Calculations on an O atom (bonded to 1 In and 3 Zn; 3.44 Å from the defect) at an O vacancy (charge 0; the missing O was bonded to 2 Ga and 1 Zn; nearest metals Zn at 1.4 Å, Ga at 1.7 Å, Ga at 2.8 Å, Ga at 3.6 Å and In at 3.7 Å) in amorphous InGaZnO4 of low density (5.24 g/cm³) with LAK on r2SCAN geometries (remark: such values missed their lab check; a learned potential made the glass) yield a C_Q(¹⁷O) of 1.68 MHz.

With LDA, we obtain for tetragonal (P42/nmc) ZrO2:Sm with Sm at a cation-site fraction of 12.5% and compensating V_O at an O-site fraction of 3.12% (fully relaxed, single Zr28Sm4O62 SQS) (remark: not checked against measurements) a smallest of the three pseudocubic lattice parameters of 5.086 Å, a length of the middle pseudocubic axis of 5.091 Å and a longest cell edge in the pseudocubic setting of 5.108 Å.

Calculations on polar orthorhombic (Pca2_1) ZrO2, Sn on 6.25% of cation sites, uncompensated O vacancies on 1.56% of O sites (fully relaxed, one Zr30Sn2O63 SQS, uniform switching through the tetragonal P4_2/nmc structure) with PBEsol (remark: not checked against measurements) yield a switching barrier E_b of 38.4 meV per formula unit, an energy difference between the reversed and initial states at fixed dopant positions of 26.5 meV per formula unit and a spontaneous polarization P_s (half the switched charge along c) of 48.4 μC/cm².

With LDA, we obtain for anatase TiO2:Y,Cl (1 Y replacing Ti, 1 Cl replacing O, 8-formula-unit cell) (most stable configuration found, cell and ions fully relaxed, P1 symmetry, ideal anatase axes (a ≤ b), single-domain response at fixed strain, T = 0 K) (remark: the same calculation in r2SCAN+rVV10 missed its lab check; functionals give different space groups; the cell is polar, so this may be a frozen ferroelectric's response) an ε_r along b between E = −1 and +1 MV/cm of 56.3, an electric-field-induced polarisation at 1 MV/cm along the stiffer of +b and −b of 4.36 μC/cm², a stored energy density ∫E dP from 0 to 1 MV/cm along b, on the stiffer side of the P–E curve of 2.01 J/cm³, a field-induced polarization at 1 MV/cm along b in the softer sense of 5.42 μC/cm² and a charged energy density for a b-axis field of 1 MV/cm with the dielectrically softer polarity of 2.62 J/cm³.

With r2SCAN + SOC + Boltzmann transport with a constant mean free path, we obtain for ScPdGa (space group Pnma) (r2SCAN structure, axes b < a < c) (remark: the same calculation in r2SCAN missed its lab check; so anisotropic that a polycrystal's value can lie far from the mean) an effective carrier density derived from the magnitude of the averaged Hall coefficient at 295 K of 6.60 ×10²² cm⁻³ and a carrier Hall mobility normalised to a mean free path of 1 nm at 295 K of 0.708 cm² V⁻¹ s⁻¹.

Calculations on Li-In co-doped wurtzite ZnO with 8.33% Li and 8.33% In on the cation sites (single-domain, fully relaxed Zn40Li4In4O48 supercell, one special quasi-random structure) with r2SCAN+rVV10 (remark: this method missed its lab check) yield a piezo coefficient d33 of 18.2 pm/V, a piezo coefficient d31 of -8.3 pm/V, a piezo coefficient d15 of -15.3 pm/V and an effective piezoelectric coefficient d33,f of a clamped film along c of 8.30 pm/V.

Calculations on one triplet O2 molecule in amorphous SiOCN network in which 11% of the atoms are hydrogen (simulation cell Si40O40N18C10H14) with rev-vdW-DF2 on r2SCAN+rVV10 geometries (remark: not checked against measurements; the glass is a bond-switching model; the search can miss sites where the gas takes an electron or reacts) yield an energy of solution at the energetically preferred site (w.r.t. the free gas, negative means bound, median of 5 model cells) of -0.28 eV.

Calculations on HfCp2Me2 adsorbed on bare Ru(0001) (coverage 0.99 per nm², reacted: split into HfC11H13 (on Ru) and CH3 (on Ru), 1 Hf-C bond opened and 1 Hf-H bond formed) with rev-vdW-DF2 (remark: the same calculation in r2SCAN+rVV10 missed its lab check; other products may be lower) yield an energy of reactive adsorption from the gas phase, negative for exothermic adsorption of -2.59 eV.

With r2SCAN molecular dynamics, we obtain for one impact of a neutral 4 eV Xe atom on bare Pt(111) (incident at 45° from the normal, on a line that passes 1.09 Å from Pt at the top and 1.00 Å from Pt at the top, slab at 0 K, depths below the host's highest atom, negative above it) (remark: one trajectory, not a mean) an E_kin of the slab at 400.6 fs of 0.77 eV and an E_kin of the slab at 442.6 fs of 0.60 eV.

Calculations on gaseous MoCl3I (name: trichloroiodomolybdenum) with PBE0-D3(BJ)//ωB97X-D3(BJ) (remark: not checked against measurements) yield a VIE of 8.57 eV, an adiabatic ionization energy (AIE) of 8.49 eV and an AEA of 2.77 eV.

With transition-state theory on HSE06-D3(BJ)//r2SCAN+rVV10, we obtain for SiH2Cl2 adsorbed on a-Al2O3 slab with 7.2 surface OH per nm² (in-plane cell area 1.11 nm², pressure of the gas 10 Pa) (remark: not checked against measurements; includes a surface proton's move; one patch of a glass that a learned potential made; the slab has a lower form) a log10(θ) at adsorption-desorption equilibrium for the intact molecule, 250 °C, reactions ignored of -2.6.

Calculations on the aqueous conversion of [Cu(C7H5O2)(H2O)2] (T-shaped, singlet, ligand bound by 1 carboxyl O) to [Cu(C7H5O2)(H2O)3] (seesaw, singlet, ligand bound by 1 carboxyl O) (balanced by liquid water; ligand, in any protonation state: benzoate) with r2SCAN-D4/SMD//B3LYP-D4 with no outer waters (remark: not checked against measurements) yield a standard free energy change ΔG° at 25 °C of 4.8 kJ/mol.

Calculations on gaseous Ti(NEtMe)3 (name: tris(ethylmethylamido)titanium) with ωB97M-V//ωB97X-D3(BJ) (remark: not checked against measurements) yield a VIE of 6.00 eV, an adiabatic IP (cation undergoes rearrangement) of 5.42 eV, an AEA of 0.18 eV and a vertical electron detachment energy of the anion of 0.54 eV.

With r2SCAN + T-matrix and Boltzmann transport, we obtain for interstitial Li in bixbyite In2O3 (space group Ia-3) (charge +1, no free-carrier scattering, 1e20 defects/cm³) (remark: this method missed its lab check on dopants that give free carriers; the defect's scattering is probably a little low) a κ_L (300 K, massless defect, IFC perturbation only) of 12.6 W/m-K.

With LDA, we obtain for antipolar Pbca Hf0.5Zr0.5O2 co-doped with 6.25% La and 6.25% Al on the cation sublattice and charge-compensated by 3.12% vacancies on the O sublattice (fully relaxed, single Hf14Zr14La2Al2O62 SQS) (remark: not checked against measurements) a calculated band gap E_g (counting any defect levels) of 3.65 eV.

With B2GP-PLYP-D3(BJ)//ωB97X-D3(BJ), we obtain for the gas-phase dissociation AlCpMe2 → AlMe2 + Cp (remark: not checked against measurements) a bond dissociation energy (BDE) at 0 K of 3.38 eV.